Computed values

1. orthorhombic holmium aluminate: r2SCAN meta-GGA (remark: 4f moments left out) magnetization M 0.00 μB/atom
2. NaCl-type hafnium carbide: r²SCAN+rVV10 magnetization M 0.00 μB/atom
3. Au2CdIn (Pm): r2SCAN meta-GGA magnetization M 0.00 μB/atom
4. ScAsS (P4/nmm): r2SCAN meta-GGA magnetization M 0.00 μB/atom
5. PrCuSn (P63mc): r2SCAN meta-GGA (remark: 4f moments left out) magnetization M 0.00 μB/atom
6. PtZr23N12 (Pmm2): r2SCAN meta-GGA magnetization M 0.00 μB/atom
7. Zr6N (P-31m): r²SCAN+rVV10 magnetization M 0.00 μB/atom
8. Ca5Sb2Te2 (C2/m): r2SCAN meta-GGA magnetization M 0.00 μB/atom
9. Zr27Ti26WC54 (P-1): r2SCAN meta-GGA magnetization M 0.00 μB/atom
10. Sr2BeO3 (C2/c): r²SCAN+rVV10 magnetization M 0.00 μB/atom
11. CeNi2Al5 (Immm): r2SCAN meta-GGA magnetization M 0.00 μB/atom
12. Mg8Cd7SnTe8Se8 (P1): HSEsol magnetization M 0.00 μB/atom
13. NiZnSn (F-43m): r2SCAN meta-GGA magnetization M 0.00 μB/atom
14. Y2Te4O11 (C2/c): HSE06 hybrid DFT magnetization M 0.00 μB/atom
15. Ag4CuIr3(SO4)8 (P-1): r2SCAN meta-GGA (remark: the magnetic order is undecided) magnetization M 0.04 μB/atom
16. V12CuGe3 (Pmmm): DFT (PBEsol) magnetization M 0.00 μB/atom
17. In16BAs15 (I-43m): r²SCAN+rVV10 magnetization M 0.00 μB/atom
18. HgTi8Sn15O32 (Cm): r²SCANh magnetization M 0.00 μB/atom
19. SrAg2SiSe4 (I-42m): r²SCAN+rVV10 magnetization M 0.00 μB/atom
20. AgAl (P-6m2): r2SCAN meta-GGA magnetization M 0.00 μB/atom
21. α-ZnP2O6 (C2/c): r2SCAN meta-GGA magnetization M 0.00 μB/atom
22. Ti2CS (P63/mmc): r2SCAN meta-GGA magnetization M 0.00 μB/atom
23. Gd2S3-type scandium oxide: r2SCAN meta-GGA magnetization M 0.00 μB/atom
24. MgTi3O (Cmcm): r2SCAN meta-GGA (remark: the magnetic order is undecided) magnetization M 0.00 μB/atom